First-principles data

Crystal	Space group	Functional	Theoretical E_gap [eV]	measured
La5In4	C2/m	DFT (r2SCAN)	0.00	-
YCo2Zn4	I4/mmm	DFT (r2SCAN)	0.00	-
Cs5CrCl8	Cmmm	r2SCAN+U+rVV10	3.09	-
calcium metavanadate (CaV2O6)	C2/c	GW (G₀W₀@r2SCAN)	5.56	-
AgAu2F12	P-1	hybrid DFT (HSE06)	2.44	-
Rb3Y2ScO6	C2/m	hybrid DFT (HSE06)	5.05	-
CaBiVO5	P-1	hybrid DFT (HSE06)	4.02	-
FeCm2SbO7	Imma	hybrid DFT (HSE06)	3.17	-
K3TlLa2O6	C2/m	hybrid DFT (HSE06)	3.24	-
SrMoO3(HAsO4)·H2O	C2/c	hybrid DFT (HSE06)	4.78	-
Pd8Cu2Sn	C2/m	DFT (r2SCAN)	0.00	-
LiCu2PdCl6	P1	hybrid DFT (HSE06)	0.75	-
AgZnIrF6	P-31c	hybrid DFT (HSE06)	3.56	-
AgGeF5	C2/c	hybrid DFT (HSE06)	4.37	-
bismuth oxide (Bi2O3)	Pm	DFT (r2SCAN)	2.15	Bi2O3 (phase not stated): band gap 2.8 eV (300 K, direct)
RaSr5O6	C2/m	DFT (r2SCAN)	3.32	-
Ni2IrCu2Zn2	C2/m	DFT (r2SCAN)	0.00	-
Ag4Zn2Al3	C2/m	DFT (r2SCAN)	0.00	-
La14YMg	Amm2	DFT (r2SCAN)	0.00	-
ZrNbCr	Imma	DFT (r2SCAN)	0.00	-
RbCuZrTe3	P21/m	r2SCAN+rVV10	0.14	-
BaSr2MnS4	Cmcm	hybrid DFT (HSE06)	2.95	-
C15H14FeO4	Cc	hybrid DFT (HSE06)	4.35	-
Cs4KCd3F12	Im-3m	DFT (r2SCAN)	0.00	-